Within r2SCAN + spin-orbit coupling, AgMg2InSe4 [Cm] (remark: The undoped crystal's own electrons and holes change the coefficient by 10 μV/K or more up to 10¹⁸ per cm³ at 600 K and up to 10¹⁹ at 900 K, and the second set's often at heavier doping and lower temperature too. Those values, of which some even have their sign reversed, hang on the gap, and on giving electrons and holes the same relaxation time. r2SCAN usually makes a gap too narrow. HSE06 gives these bands a gap of 1.15 eV) is found to have a undoped carriers of each sign (600 K) of 9e+16 per cm³ and a undoped carriers of each sign (900 K) of 1.2e+18 per cm³.

Within HSE06 + spin-orbit coupling, ordered CdTe0.5Se0.5 [I-42d] is found to have a undoped carriers of each sign (900 K) of 6.5e+15 per cm³.